Relaxed structures from a DFT study of these cases:
- tetrakis(dimethylamido)zirconium adsorbed on a full inhibitor layer of acetylacetone (enol) (bound by Hacac + OH* → C5H7O2* + H2O; 3.0 per nm²) on hydroxylated monoclinic ZrO2(-111), with 4.5 bridging OH per nm²
- the reaction [C5H7O2]* + Zr(NMe2)4 → NMe2* + [C5H7O2]Zr(NMe2)3* (Zr(NMe2)4 = tetrakis(dimethylamido)zirconium) at a full inhibitor layer of acetylacetone (enol) (bound by Hacac + OH* → C5H7O2* + H2O; 3.0 per nm²) on hydroxylated monoclinic ZrO2(-111), with 4.5 bridging OH per nm²
- the reaction O-H* + Zr(NMe2)4 → O-Zr(NMe2)3* + HNMe2 (Zr(NMe2)4 = tetrakis(dimethylamido)zirconium) at a full inhibitor layer of acetylacetone (enol) (bound by Hacac + OH* → C5H7O2* + H2O; 3.0 per nm²) on hydroxylated monoclinic ZrO2(-111), with 4.5 bridging OH per nm²
- the reaction Zr(NMe2)4 → Zr(NMe2)3* + NMe2* (Zr(NMe2)4 = tetrakis(dimethylamido)zirconium) at a full inhibitor layer of acetylacetone (enol) (bound by Hacac + OH* → C5H7O2* + H2O; 3.0 per nm²) on hydroxylated monoclinic ZrO2(-111), with 4.5 bridging OH per nm²
- tetrakis(dimethylamido)zirconium adsorbed on a full inhibitor layer of acetylacetone (enol) (bound by Hacac + OH* → C5H7O2* + H2O; 3.0 per nm²), less one molecule per cell, on hydroxylated monoclinic ZrO2(-111), with 4.5 bridging OH per nm²
- the reaction O-H* + Zr(NMe2)4 → O-Zr(NMe2)3* + HNMe2 (Zr(NMe2)4 = tetrakis(dimethylamido)zirconium) at a full inhibitor layer of acetylacetone (enol) (bound by Hacac + OH* → C5H7O2* + H2O; 3.0 per nm²), less one molecule per cell, on hydroxylated monoclinic ZrO2(-111), with 4.5 bridging OH per nm²
- the reaction Zr(NMe2)4 → Zr(NMe2)3* + NMe2* (Zr(NMe2)4 = tetrakis(dimethylamido)zirconium) at a full inhibitor layer of acetylacetone (enol) (bound by Hacac + OH* → C5H7O2* + H2O; 3.0 per nm²), less one molecule per cell, on hydroxylated monoclinic ZrO2(-111), with 4.5 bridging OH per nm²
- the reaction [C5H7O2]* + Zr(NMe2)4 → NMe2* + [C5H7O2]Zr(NMe2)3* (Zr(NMe2)4 = tetrakis(dimethylamido)zirconium) at a full inhibitor layer of acetylacetone (enol) (bound by Hacac + OH* → C5H7O2* + H2O; 3.0 per nm²), less one molecule per cell, on hydroxylated monoclinic ZrO2(-111), with 4.5 bridging OH per nm²

They can include metastable forms and reference structures, such as a clean host or a free molecule. Learned potentials proposed many of the starting structures, and made any amorphous part.

A slab (C28H60N4O82Zr37), relaxed in r2SCAN+rVV10 with the first 45 atoms held:
211
Lattice="11.9703 0 0 -4.9808 11.1149 0 0 0 32.5" pbc="T T F"
H 0.136 2.003 6.001
H 6.455 5.707 6.001
H 0.808 9.414 6
H 7.439 2.711 6.131
H 1.79 6.416 6.131
H -3.862 10.115 6.135
O -0.314 2.757 6.399
O 6.005 6.461 6.4
O 0.357 10.167 6.4
O 7.946 3.331 6.665
O 2.297 7.037 6.664
O -3.355 10.739 6.665
O 10.665 0.424 7.316
O 5.014 4.129 7.315
O -0.636 7.834 7.316
O 4.149 0.677 7.63
O 8.146 0.699 7.563
Zr 9.684 2.355 7.648
O -1.501 4.382 7.631
O 2.496 4.404 7.561
Zr 4.033 6.059 7.648
O -3.155 8.109 7.562
O 4.819 8.087 7.63
Zr -1.617 9.764 7.648
Zr 3.741 2.632 8.046
Zr -1.91 6.337 8.046
Zr 4.411 10.042 8.046
Zr 6.226 0.108 8.101
Zr 0.575 3.813 8.1
Zr 6.894 7.518 8.101
O 1.751 2.014 8.175
O 8.07 5.719 8.178
O 2.42 9.424 8.178
Zr 0.501 0.4 8.405
Zr 6.821 4.106 8.405
Zr 1.17 7.811 8.405
O 5.89 2.14 8.743
O 0.24 5.845 8.743
O 6.559 9.55 8.743
O -0.659 2.231 9.026
O 5.661 5.936 9.027
O 0.01 9.641 9.027
O 8.57 3.07 9.241
O 2.919 6.775 9.241
O -2.731 10.48 9.241
O 3.805 3.028 9.986
O -1.851 6.712 9.977
O 4.473 10.424 9.978
O 6.672 0.195 10.315
O 1.036 3.896 10.319
O 7.346 7.596 10.311
O 0.243 0.313 10.546
O 6.565 4.028 10.544
O 0.91 7.724 10.543
Zr -0.086 5.733 10.84
Zr 6.226 9.445 10.843
Zr 5.541 2.051 10.873
O 4.242 0.465 11.027
O -1.401 4.169 11.034
O 4.919 7.871 11.032
Zr -0.266 2.338 11.177
Zr 6.043 6.041 11.182
Zr 0.39 9.754 11.176
Zr 8.628 3.545 11.257
Zr 2.973 7.265 11.254
Zr -2.675 10.962 11.262
O 9.747 1.727 11.421
O 4.103 5.45 11.442
O -1.561 9.139 11.419
Zr 8.422 0.161 11.549
Zr 2.806 3.852 11.593
Zr -2.873 7.566 11.553
O 1.812 1.864 11.86
O 8.117 5.562 11.874
O 2.455 9.284 11.853
O 7.308 1.999 12.079
O 1.664 5.701 12.084
O -4.004 9.396 12.088
O -1.119 6.619 12.411
O 5.188 10.29 12.425
O 4.538 2.907 12.467
O -0.209 2.798 13.188
O 6.144 6.557 13.228
O 0.448 10.232 13.204
O 8.992 3.634 13.475
O 3.316 7.395 13.464
O -2.317 11.031 13.455
O 8.104 0.074 13.643
O -3.202 7.465 13.649
O 2.45 3.756 13.693
Zr 1.55 1.749 13.994
Zr 7.862 5.447 13.995
Zr 2.186 9.197 13.999
O 0.22 0.172 14.128
O 6.567 3.878 14.139
O 0.901 7.585 14.204
Zr 7.703 2.058 14.271
Zr 2.055 5.77 14.25
Zr -3.584 9.466 14.26
Zr -1.097 7.011 14.353
Zr 5.236 10.73 14.361
Zr 4.57 3.337 14.497
O 0.104 5.184 14.646
O 5.798 1.489 14.744
Zr -1.258 3.605 14.803
O 4.091 5.371 14.793
Zr 5.006 7.318 14.785
O 6.481 8.903 14.817
Zr -0.627 11.004 14.846
O 9.774 1.553 14.931
O -1.563 8.96 14.927
O 3.305 1.746 15.092
O -2.357 5.49 15.087
O 3.97 9.211 15.089
O 0.494 2.536 15.671
O 1.126 9.948 15.657
O 6.763 6.119 15.807
O -3.182 10.498 16.157
O 8.071 2.869 16.3
O 2.166 6.335 16.322
H 0.945 2.971 16.399
H 1.311 9.964 16.597
O 5.004 3.713 16.653
H 11.402 0.738 16.768
H -0.212 7.929 16.846
O -1.32 3.929 16.993
O 4.588 7.44 16.955
O 4.295 0.042 17.082
H 7.995 0.196 17.078
C 7.02 5.994 17.088
H -0.24 6.145 17.094
H 9.073 6.46 17.143
H 6.46 10.106 17.147
H 6.48 1.081 17.211
C 1.685 7.068 17.237
C -3.628 11.099 17.183
H 8.018 7.869 17.259
C 8.27 2.252 17.391
C 0.197 7.089 17.43
C 6.863 11.085 17.418
C 7.484 1 17.627
C 8.148 6.835 17.594
C 5.159 4.394 17.683
C 3.914 7.948 17.892
C 3.612 0.549 18.02
C 6.282 5.235 17.962
C 2.211 0.62 18.083
C 10.312 3.47 18.12
C 2.518 7.837 18.055
H 11.58 0.217 18.447
C 9.213 2.637 18.354
H 3.391 3.523 18.529
H -0.076 7.274 18.467
H 3.513 5.291 18.65
H 4.642 9.804 18.639
H 7.451 0.717 18.679
C 4.071 4.351 18.724
H 8.235 6.804 18.679
H 5.132 1.781 18.875
H 2.069 8.367 18.887
C 4.667 8.748 18.924
H -1.905 9.003 18.893
H 1.774 1.071 18.963
H 0.274 3.531 19.028
H 6.472 5.419 19.014
H 5.709 8.43 18.952
C 4.4 1.041 19.203
H 9.146 2.166 19.327
C -0.751 3.829 19.269
H -0.744 4.916 19.386
H 4.959 0.201 19.624
H 4.473 4.288 19.738
H -4.158 9.653 19.804
H 4.216 8.661 19.913
C -1.621 8.76 19.928
H 3.769 1.473 19.981
H -0.546 8.933 20.03
H -1.807 7.681 20.07
H -1.055 3.371 20.209
C -3.776 9.368 20.795
N -2.345 9.556 20.887
H 0.983 1.521 21.039
H 1.937 3.014 21.044
H 7.903 8.32 20.975
H 6.988 0.437 21.227
H -4.3 9.98 21.541
C 1.528 2.215 21.684
H 5.755 1.581 21.771
H 1.763 9.141 21.87
C 6.299 0.675 22.053
N 0.406 10.703 22.315
N 2.561 1.525 22.413
H 0.797 2.687 22.358
Zr -1.659 10.729 22.416
C 1.104 9.49 22.682
H 3.753 3.233 22.831
H 6.921 0.913 22.93
H 0.397 8.682 22.899
C 3.261 2.389 23.34
H -2.073 7.834 23.264
H 1.732 9.625 23.576
H 4.051 1.835 23.87
H 2.591 2.807 24.106
N -2.255 9.736 24.133
C -2.321 8.295 24.225
H -3.329 7.95 24.506
H -1.624 7.897 24.979
H 2.397 0.338 25.297
C -2.625 10.364 25.381
H -3.649 10.095 25.686
H -1.955 10.066 26.203

A slab (C28H60N4O82Zr37), relaxed in r2SCAN+rVV10 with the first 45 atoms held:
211
Lattice="11.9703 0 0 -4.9808 11.1149 0 0 0 32.5" pbc="T T F"
H 0.136 2.003 6.001
H 6.455 5.707 6.001
H 0.808 9.414 6
H 7.439 2.711 6.131
H 1.79 6.416 6.131
H -3.862 10.115 6.135
O -0.314 2.757 6.399
O 6.005 6.461 6.4
O 0.357 10.167 6.4
O 7.946 3.331 6.665
O 2.297 7.037 6.664
O -3.355 10.739 6.665
O 10.665 0.424 7.316
O 5.014 4.129 7.315
O -0.636 7.834 7.316
O 4.149 0.677 7.63
O 8.146 0.699 7.563
Zr 9.684 2.355 7.648
O -1.501 4.382 7.631
O 2.496 4.404 7.561
Zr 4.033 6.059 7.648
O -3.155 8.109 7.562
O 4.819 8.087 7.63
Zr -1.617 9.764 7.648
Zr 3.741 2.632 8.046
Zr -1.91 6.337 8.046
Zr 4.411 10.042 8.046
Zr 6.226 0.108 8.101
Zr 0.575 3.813 8.1
Zr 6.894 7.518 8.101
O 1.751 2.014 8.175
O 8.07 5.719 8.178
O 2.42 9.424 8.178
Zr 0.501 0.4 8.405
Zr 6.821 4.106 8.405
Zr 1.17 7.811 8.405
O 5.89 2.14 8.743
O 0.24 5.845 8.743
O 6.559 9.55 8.743
O -0.659 2.231 9.026
O 5.661 5.936 9.027
O 0.01 9.641 9.027
O 8.57 3.07 9.241
O 2.919 6.775 9.241
O -2.731 10.48 9.241
O 3.803 3.029 9.986
O -1.849 6.712 9.976
O 4.474 10.424 9.977
O 6.672 0.196 10.316
O 1.037 3.895 10.321
O 7.346 7.597 10.31
O 0.244 0.315 10.547
O 6.564 4.028 10.543
O 0.91 7.724 10.543
Zr -0.083 5.733 10.84
Zr 6.226 9.445 10.841
Zr 5.539 2.052 10.871
O 4.242 0.466 11.02
O -1.4 4.168 11.032
O 4.918 7.871 11.03
Zr -0.267 2.339 11.184
Zr 6.042 6.041 11.181
Zr 0.388 9.755 11.18
Zr 8.63 3.548 11.255
Zr 2.972 7.265 11.256
Zr -2.674 10.968 11.262
O 9.747 1.726 11.422
O 4.103 5.449 11.446
O -1.562 9.141 11.42
Zr 8.422 0.159 11.546
Zr -2.871 7.565 11.548
Zr 2.804 3.852 11.596
O 1.808 1.868 11.867
O 8.117 5.564 11.87
O 2.453 9.284 11.854
O 7.31 1.999 12.078
O 1.665 5.701 12.086
O -4.002 9.396 12.086
O -1.119 6.618 12.406
O 5.187 10.284 12.424
O 4.533 2.902 12.465
O -0.213 2.799 13.198
O 6.147 6.565 13.229
O 0.443 10.238 13.21
O -2.311 11.037 13.447
O 8.999 3.637 13.466
O 3.315 7.395 13.466
O 8.104 0.073 13.637
O -3.2 7.464 13.644
O 2.449 3.76 13.697
Zr 1.548 1.75 14.004
Zr 7.865 5.446 13.99
Zr 2.187 9.202 13.998
O 0.219 0.17 14.112
O 6.561 3.884 14.107
O 0.899 7.59 14.196
Zr -3.578 9.467 14.24
Zr 7.702 2.06 14.253
Zr 2.048 5.774 14.259
Zr -1.095 7.006 14.347
Zr 5.239 10.731 14.359
Zr 4.572 3.345 14.492
O 0.099 5.182 14.639
O 5.814 1.499 14.764
Zr -1.269 3.6 14.818
O 4.085 5.377 14.804
Zr 5.008 7.317 14.785
O 6.501 8.907 14.838
O 9.77 1.542 14.936
O -1.562 8.957 14.926
Zr -0.637 11.005 14.863
O 3.318 1.756 15.088
O -2.357 5.493 15.087
O 3.978 9.21 15.084
O 0.48 2.522 15.683
O 1.132 9.949 15.66
O 6.759 6.105 15.806
O -3.06 10.614 16.081
O 8.181 3.021 16.215
O 2.139 6.353 16.335
H 0.905 2.961 16.423
O 5.011 3.699 16.645
H 1.358 10.085 16.581
H -0.172 8.008 16.784
H 11.483 0.683 16.897
O 4.592 7.429 16.947
O -1.203 4.021 17.017
H 6.604 10.022 17.036
O 4.403 0.071 17.114
H 7.885 0.463 17.127
C 7.019 5.97 17.084
H -0.271 6.246 17.146
H 9.073 6.423 17.098
C 1.683 7.108 17.246
C -3.514 11.061 17.181
H 6.415 1.418 17.253
H 8.032 7.833 17.299
C 8.268 2.506 17.375
C 0.196 7.194 17.428
C 6.985 10.967 17.432
C 8.164 6.785 17.59
C 7.421 1.306 17.659
C 5.163 4.367 17.684
C 3.926 7.978 17.868
C 6.277 5.217 17.961
C 3.705 0.432 18.105
C 10.274 3.754 18.148
C 2.536 7.862 18.058
C 2.305 0.479 18.161
C 9.136 2.969 18.37
H -0.081 7.458 18.45
H 4.666 9.883 18.44
H 6.75 11.053 18.492
H 3.469 3.4 18.584
H 3.455 5.174 18.602
H 7.394 1.057 18.719
C 4.085 4.286 18.733
H 8.276 6.708 18.669
C 4.68 8.86 18.828
H 2.096 8.422 18.875
H 5.72 8.543 18.9
H 6.477 5.392 19.011
H 1.85 0.769 19.098
H 5.039 1.695 19.196
H 0.122 4.225 19.186
C -0.956 4.31 19.338
C 4.471 0.777 19.358
H 8.953 2.631 19.381
H -1.186 5.378 19.415
H -1.657 9.257 19.565
H 0.216 11.1 19.556
H 4.487 4.317 19.747
H -3.354 8.879 19.824
H 4.224 8.872 19.818
H 10.834 1.298 20.024
H 3.82 0.901 20.222
H -2.12 7.675 20.231
H -1.243 3.83 20.272
C -2.348 8.753 20.256
H 1.156 2.172 20.538
H 5.665 6.868 20.772
H 7.428 6.889 20.944
C 10.815 0.888 21.045
H 5.201 11.112 21.028
N 0.17 0.565 21.522
C 1.034 1.725 21.537
C 6.488 7.044 21.481
N -2.29 9.288 21.599
H -0.222 9.734 21.611
H 10.324 1.642 21.682
H 2.032 1.461 21.906
N 6.437 8.373 22.039
H 4.322 8.547 22.138
H 0.639 2.516 22.193
H -0.639 8.129 22.228
C -0.978 9.176 22.186
H 6.416 6.269 22.26
Zr -4.14 9.877 22.283
C 5.214 8.606 22.781
H -0.984 9.57 23.204
H 5.218 9.605 23.236
H 5.078 7.878 23.596
N -3.877 10.244 24.285
H 0.83 1.196 24.435
H -3.599 8.166 24.476
C 1.011 0.332 25.076
C -3.653 9.066 25.1
H 1.935 0.516 25.643
H -2.706 9.132 25.657
H 0.19 0.277 25.808
H 7.513 8.909 25.834

A slab (C28H60N4O82Zr37), relaxed in r2SCAN+rVV10 with the first 45 atoms held:
211
Lattice="11.9703 0 0 -4.9808 11.1149 0 0 0 32.5" pbc="T T F"
H 0.136 2.003 6.001
H 6.455 5.707 6.001
H 0.808 9.414 6
H 7.439 2.711 6.131
H 1.79 6.416 6.131
H -3.862 10.115 6.135
O -0.314 2.757 6.399
O 6.005 6.461 6.4
O 0.357 10.167 6.4
O 7.946 3.331 6.665
O 2.297 7.037 6.664
O -3.355 10.739 6.665
O 10.665 0.424 7.316
O 5.014 4.129 7.315
O -0.636 7.834 7.316
O 4.149 0.677 7.63
O 8.146 0.699 7.563
Zr 9.684 2.355 7.648
O -1.501 4.382 7.631
O 2.496 4.404 7.561
Zr 4.033 6.059 7.648
O -3.155 8.109 7.562
O 4.819 8.087 7.63
Zr -1.617 9.764 7.648
Zr 3.741 2.632 8.046
Zr -1.91 6.337 8.046
Zr 4.411 10.042 8.046
Zr 6.226 0.108 8.101
Zr 0.575 3.813 8.1
Zr 6.894 7.518 8.101
O 1.751 2.014 8.175
O 8.07 5.719 8.178
O 2.42 9.424 8.178
Zr 0.501 0.4 8.405
Zr 6.821 4.106 8.405
Zr 1.17 7.811 8.405
O 5.89 2.14 8.743
O 0.24 5.845 8.743
O 6.559 9.55 8.743
O -0.659 2.231 9.026
O 5.661 5.936 9.027
O 0.01 9.641 9.027
O 8.57 3.07 9.241
O 2.919 6.775 9.241
O -2.731 10.48 9.241
O 3.804 3.028 9.985
O -1.851 6.713 9.977
O 4.473 10.425 9.977
O 6.672 0.195 10.314
O 1.036 3.895 10.318
O 7.346 7.596 10.311
O 0.244 0.313 10.546
O 6.565 4.028 10.543
O 0.91 7.724 10.542
Zr -0.086 5.733 10.84
Zr 6.226 9.445 10.843
Zr 5.541 2.051 10.872
O 4.242 0.465 11.025
O -1.402 4.168 11.032
O 4.918 7.872 11.03
Zr -0.266 2.338 11.177
Zr 6.043 6.041 11.182
Zr 0.39 9.754 11.177
Zr 8.628 3.546 11.257
Zr 2.973 7.266 11.254
Zr -2.675 10.963 11.261
O 9.748 1.727 11.422
O 4.103 5.45 11.443
O -1.561 9.138 11.419
Zr 8.422 0.161 11.549
Zr 2.807 3.852 11.592
Zr -2.873 7.565 11.552
O 1.812 1.865 11.86
O 8.117 5.562 11.874
O 2.455 9.284 11.853
O 7.308 1.998 12.079
O 1.665 5.701 12.083
O -4.004 9.396 12.088
O -1.121 6.615 12.41
O 5.187 10.288 12.425
O 4.538 2.907 12.466
O -0.207 2.803 13.187
O 6.144 6.559 13.229
O 0.447 10.234 13.204
O 8.993 3.634 13.474
O 3.318 7.396 13.463
O -2.315 11.031 13.453
O 8.104 0.075 13.643
O -3.202 7.466 13.648
O 2.451 3.757 13.691
Zr 1.551 1.75 13.993
Zr 7.863 5.448 13.995
Zr 2.186 9.198 13.998
O 0.219 0.174 14.121
O 6.568 3.878 14.137
Zr 2.055 5.772 14.247
O 0.899 7.587 14.188
Zr 7.703 2.058 14.272
Zr -3.584 9.466 14.256
Zr -1.096 7.012 14.351
Zr 5.237 10.731 14.36
Zr 4.571 3.337 14.495
O 5.8 1.488 14.746
O 0.108 5.187 14.654
Zr -1.257 3.605 14.803
O 4.092 5.372 14.793
Zr 5.006 7.318 14.786
O 6.484 8.906 14.82
Zr -0.63 11.004 14.848
O 9.776 1.554 14.931
O -1.564 8.96 14.929
O 3.307 1.749 15.09
O -2.355 5.49 15.086
O 3.97 9.211 15.089
O 0.496 2.535 15.671
O 1.121 9.94 15.657
O 6.764 6.116 15.806
O -3.163 10.522 16.143
O 8.074 2.869 16.302
O 2.182 6.365 16.309
H 0.947 2.972 16.397
H 1.319 9.986 16.594
O 5.005 3.711 16.653
H 11.41 0.726 16.764
H -0.196 7.933 16.85
O -1.317 3.929 16.993
O 4.609 7.449 16.962
O 4.31 0.053 17.085
H 7.999 0.194 17.07
C 7.022 5.991 17.087
H -0.217 6.15 17.1
H -2.898 6.474 17.133
H 6.484 1.08 17.217
C 1.704 7.081 17.239
H 6.486 10.097 17.15
C -3.611 11.108 17.178
H 8.003 7.871 17.273
C 8.276 2.249 17.391
C 0.217 7.096 17.436
C 6.881 11.081 17.416
C 7.491 0.996 17.626
C 8.146 6.834 17.594
C 5.163 4.388 17.683
C 3.935 7.95 17.902
C 3.626 0.552 18.026
C 6.286 5.229 17.961
C 2.224 0.622 18.085
C 10.322 3.461 18.118
C 2.539 7.837 18.067
H 11.599 0.215 18.445
C 9.222 2.63 18.353
H 3.394 3.518 18.53
H -0.055 7.28 18.474
H 4.685 9.798 18.646
H 7.465 0.707 18.677
C 4.079 4.341 18.729
H 3.526 5.285 18.667
H 8.241 6.791 18.678
H 5.146 1.773 18.897
H 2.091 8.357 18.906
C 4.689 8.744 18.937
H -1.917 8.996 18.893
H 1.785 1.062 18.97
H 0.287 3.467 19.019
H 6.478 5.412 19.013
H 5.726 8.409 18.976
C 4.409 1.034 19.216
H 9.159 2.154 19.323
C -0.726 3.8 19.262
H -0.684 4.886 19.372
H 4.963 0.189 19.634
H 4.485 4.266 19.74
H -4.161 9.652 19.811
C -1.627 8.745 19.924
H 4.229 8.67 19.923
H 3.776 1.462 19.993
H -0.552 8.922 20.021
H -1.807 7.665 20.057
H -1.039 3.356 20.205
C -3.781 9.344 20.797
N -2.35 9.529 20.894
H 0.979 1.465 21.036
H 1.908 2.974 21.034
H 7.898 8.292 20.952
H 6.971 0.414 21.232
H -4.306 9.938 21.556
C 1.511 2.172 21.678
H 5.767 1.556 21.841
H 1.716 9.101 21.779
C 6.299 0.631 22.078
H 0.771 2.636 22.348
N 0.392 10.664 22.311
N 2.554 1.503 22.413
Zr -1.67 10.705 22.425
C 1.075 9.425 22.615
H 3.722 3.229 22.819
H 0.357 8.619 22.803
H 6.94 0.823 22.954
C 3.239 2.385 23.335
H -2.071 7.821 23.313
H 1.715 9.508 23.506
H 4.031 1.847 23.875
H 2.559 2.804 24.092
N -2.286 9.735 24.149
C -2.338 8.295 24.263
H -3.347 7.944 24.532
H -1.649 7.915 25.034
H 2.312 0.352 25.273
C -2.704 10.379 25.373
H -3.735 10.108 25.647
H -2.062 10.101 26.224

A slab (C20H36O82Zr36), relaxed in r2SCAN+rVV10 with the first 45 atoms held:
174
Lattice="11.9703 0 0 -4.9808 11.1149 0 0 0 27.5" pbc="T T F"
H 0.136 2.003 6.001
H 6.455 5.707 6.001
H 0.808 9.414 6
H 7.439 2.711 6.131
H 1.79 6.416 6.131
H -3.862 10.115 6.135
O -0.314 2.757 6.399
O 6.005 6.461 6.4
O 0.357 10.167 6.4
O 7.946 3.331 6.665
O 2.297 7.037 6.664
O -3.355 10.739 6.665
O 10.665 0.424 7.316
O 5.014 4.129 7.315
O -0.636 7.834 7.316
O 4.149 0.677 7.63
O 8.146 0.699 7.563
Zr 9.684 2.355 7.648
O -1.501 4.382 7.631
O 2.496 4.404 7.561
Zr 4.033 6.059 7.648
O -3.155 8.109 7.562
O 4.819 8.087 7.63
Zr -1.617 9.764 7.647
Zr 3.741 2.632 8.046
Zr -1.91 6.337 8.046
Zr 4.411 10.042 8.046
Zr 6.226 0.108 8.101
Zr 0.575 3.813 8.1
Zr 6.894 7.518 8.101
O 1.751 2.014 8.175
O 8.07 5.719 8.178
O 2.42 9.424 8.178
Zr 0.501 0.4 8.405
Zr 6.821 4.106 8.405
Zr 1.17 7.811 8.405
O 5.89 2.14 8.743
O 0.24 5.845 8.743
O 6.559 9.55 8.743
O -0.659 2.231 9.026
O 5.661 5.936 9.027
O 0.01 9.641 9.027
O 8.57 3.07 9.241
O 2.919 6.775 9.241
O -2.731 10.48 9.241
O 3.804 3.029 9.986
O -1.849 6.714 9.977
O 4.474 10.426 9.977
O 6.672 0.196 10.315
O 1.037 3.897 10.32
O 7.346 7.596 10.31
O 0.244 0.314 10.546
O 6.564 4.028 10.544
O 0.91 7.723 10.543
Zr -0.085 5.733 10.84
Zr 6.226 9.446 10.842
Zr 5.54 2.052 10.872
O 4.241 0.465 11.022
O -1.401 4.168 11.03
O 4.918 7.871 11.029
Zr -0.266 2.339 11.179
Zr 6.043 6.041 11.181
Zr 0.389 9.755 11.178
Zr 8.629 3.547 11.256
Zr 2.972 7.265 11.255
Zr -2.674 10.965 11.262
O 9.749 1.727 11.424
O 4.103 5.45 11.445
O -1.561 9.14 11.423
Zr 8.422 0.161 11.547
Zr 2.806 3.852 11.595
Zr -2.872 7.566 11.55
O 1.811 1.867 11.862
O 8.117 5.564 11.87
O 2.454 9.285 11.852
O 7.309 1.999 12.078
O 1.664 5.701 12.087
O -4.003 9.396 12.085
O -1.123 6.613 12.409
O 5.184 10.284 12.424
O 4.535 2.903 12.467
O -0.205 2.809 13.19
O 6.144 6.561 13.229
O 0.447 10.241 13.207
O 8.996 3.637 13.47
O 3.318 7.396 13.463
O -2.312 11.036 13.453
O 8.105 0.075 13.641
O -3.202 7.467 13.646
O 2.453 3.759 13.696
Zr 1.553 1.75 13.998
Zr 7.865 5.447 13.992
Zr 2.188 9.201 13.997
O 0.217 0.175 14.104
O 6.566 3.881 14.119
O 0.896 7.593 14.178
Zr -3.585 9.468 14.249
Zr 7.704 2.061 14.264
Zr 2.05 5.777 14.253
Zr -1.097 7.013 14.349
Zr 5.237 10.731 14.359
Zr 4.573 3.341 14.496
O 0.108 5.191 14.657
O 5.806 1.493 14.755
Zr -1.26 3.605 14.806
O 4.086 5.375 14.806
Zr 5.005 7.318 14.784
O 6.489 8.908 14.823
O 9.776 1.553 14.929
O -1.564 8.962 14.928
Zr -0.629 11.006 14.853
O 3.312 1.751 15.095
O -2.354 5.491 15.083
O 3.973 9.21 15.087
O 0.492 2.527 15.674
O 1.127 9.946 15.658
O 6.771 6.108 15.808
O -3.154 10.55 16.121
O 8.119 2.929 16.271
O 2.164 6.401 16.312
H 0.934 2.972 16.401
O 5.045 3.703 16.639
H 1.331 10.015 16.592
H 11.428 0.713 16.798
H -0.174 7.97 16.801
O -1.265 3.958 16.999
O 4.627 7.442 16.956
O 4.322 0.03 17.107
H 7.928 0.283 17.075
C 7.034 5.988 17.087
H -2.89 6.469 17.122
H 6.482 10.07 17.106
H 6.447 1.224 17.223
H -0.225 6.217 17.191
C 1.712 7.124 17.25
C -3.604 11.058 17.195
H 8.017 7.869 17.252
C 8.285 2.327 17.378
C 6.886 11.036 17.421
C 0.225 7.178 17.454
C 7.453 1.108 17.627
C 8.159 6.836 17.585
C 5.199 4.362 17.683
C 3.966 7.945 17.903
C 6.305 5.222 17.964
C 3.633 0.426 18.09
C 10.352 3.497 18.12
C 2.569 7.857 18.074
C 2.232 0.486 18.157
C 9.231 2.692 18.345
H 11.601 0.121 18.458
H -0.045 7.453 18.475
H 3.504 3.385 18.563
H 3.493 5.158 18.619
H 7.425 0.828 18.68
C 4.122 4.266 18.731
H 8.26 6.803 18.669
H 4.628 9.79 18.744
H 2.139 8.384 18.917
H 5.792 8.465 18.896
C 4.734 8.719 18.945
H 0.312 3.5 19.031
H 6.494 5.407 19.015
H 1.788 0.855 19.072
H 5.107 1.616 19.08
C 4.413 0.81 19.323
H 9.142 2.228 19.319
C -0.704 3.821 19.274
H -0.671 4.905 19.405
H 0.035 11.069 19.636
H 4.523 4.273 19.746
H 4.346 8.531 19.947
H 3.772 1.12 20.147
H -1.021 3.359 20.208
